Simulation summary

Crystal; Space group; System; Functional; Result
KTlCl4(001) slab; I4_1/a; 11.3 Å slab; TPSS; calculated minimum vertical band gap 2.922 eV
LiBa2PtO6; Fm-3m; Cu substituting for Pt, 1 in 4; GGA-PBEsol; density of states N(E) averaged over approximately E_F ± 0.4 eV 0.814 states/eV per atom
Sc5GeS4; I4/m; -; PET-OMat-S (machine-learned potential); "VRH shear modulus G 53.56 GPa; modulus of elasticity (Hill average) 135.0 GPa; C11 191.3 GPa; C12 53.77 GPa; C13 35.49 GPa; C33 214.5 GPa"
Ir5Co3; Cmmm; -; PBEsol+DMFT; "largest persistent d-electron local moment in the paramagnet 0.702 μ_B; largest instantaneous d-electron local moment 1.622 μ_B"
Ti6NbMoCo4; I4/mmm; -; N12; ΔE_f -0.25 eV/atom
Ru2IrCo4; R3m; -; GGA-PBEsol; atomic volume 12.0 A^3/atom
LiAg4Zn4; I4/mmm; -; HSE; calculated bandgap energy 0.00 eV
Rb3OI; Pm-3m; Br_I, site fraction 1/7; r²SCAN; "unit-cell edge length a 5.562 Å; doped-site bond distance d_avg, averaged over the 12 nearest neighbours 3.888 Å; relative change in volume per atom -0.719 %"